Simulation summary

Formula & Symmetry & Case & Functional & Remark & Result \\
\hline
B19 MoPt & - & +1.5% biaxial strain in the (001) plane & r2SCAN+rVV10 & - & average DOS within approximately ±0.2 eV of the Fermi level 0.716 states/eV per atom; average Fermi velocity 3.740 10⁵ m/s \\
SiSe (silicon monoselenide) & P6₃mc, No. 186 & - & MACE-MPA-0 (machine-learned potential) & doubtful: it includes the strain energy of another functional's geometry & E_f 0.2 eV/atom \\
Sc3Co2Ag3 & P-62m & - & HSE06 & - & bulk modulus B0 98 GPa \\
InSbS2 & C2/m & on the lattice of InSbSe2 & sX-LDA & - & calculated lowest direct bandgap 0.842 eV \\
Ta₃O₈ (tantalum oxide) & Pmma, No. 51 & +0.75% uniaxial strain along [010] & HSE06 & - & calculated band gap Eg 0.0 eV \\
In₅GaAs₃Sb₃ & Pmm2, No. 25 & +1.5% biaxial strain in the (100) plane & r2SCAN & doubtful & extinction coefficient at 589 nm 1.331 \\
Ni4Cu3 & I4/mmm & on the lattice of Zn4Cu3 & HSE12s & doubtful: it relaxed to a cell whose proportions differ from the given one's by over 8% & net magnetic moment μ 0.6 μB per atom \\
MgGd₃O (magnesium gadolinium oxide) & R3̄m, No. 166 & - & PBEsol & - & bulk modulus B0 69 GPa \\
YAlCl₆ (yttrium aluminum chloride) & C2, No. 5 & - & HSE06+D3 & - & length of lattice vector a 6.444 Å; b-axis length 11.16 Å; c-axis lattice parameter 6.413 Å; density ρ 2.514 g cm⁻³; avg. NN distance rNN 2.369 Å; lattice angle β of the conventional cell 109.8 ° \\
Ta-Cr compound Ta₇Cr & R3̄m, No. 166 & - & PBEsol & - & average DOS within approximately ±0.2 eV of the Fermi level 1.220 states/eV per atom \\
Cd₃Hg₃TeS₃Se₂ & Cm, No. 8 & - & Stillinger-Weber (force field) & without LO-TO splitting & top zone-centre optical mode 359 1/cm \\
CrAl & Fd-3m & +3% biaxial strain in the (110) plane & PBEsol+DMFT & - & largest long-lived d-shell local moment in the paramagnetic state 0.166 μB; largest equal-time local magnetic moment of any d shell 2.013 μB; QP mass enhancement 1.312 \\
ScAlO₃ (scandium aluminate) & P6₃/mmc, No. 194 & - & r2SCAN & - & min. optical phonon freq. at Γ (imag. as negative) -71.51 1/cm \\
Ni-Ag-Ga compound Ni₃Ag₂Ga & Cmmm, No. 65 & - & r2SCAN & - & density ρ 9.702 g cm⁻³; avg. NN distance rNN 2.481 Å; length of lattice vector a 4.287 Å; b-axis length 12.90 Å; c-axis lattice parameter 2.856 Å; ⟨dNN⟩ (Ag site, 12-fold coordination) 2.720 Å \\
LiMnAs (lithium manganese arsenide) & P4/nmm, No. 129 & - & LDA & not the ground state & net magnetic moment μ 0.9 μB per atom \\
Zn₈S₅Se₂Te & P3m1, No. 156 & +1.5% biaxial strain in the (0001) plane, other dimensions held & r2SCAN & - & optical absorption threshold at 10 per micron 3.410 eV; reflectivity R(λ = 589 nm) 21.02 %; n(589 nm) 2.692; extinction coefficient at 589 nm 0.049; n(193 nm) 2.228; extinction coefficient at 193 nm 2.176 \\